Calculated properties

crystal  symmetry  method  enthalpy of formation [eV atom⁻¹]
CdInF3  C2/m, no. 12  r2SCAN+rVV10  -2.22
C12H16O2  P2_1/c, no. 14  r2SCAN+rVV10  -0.19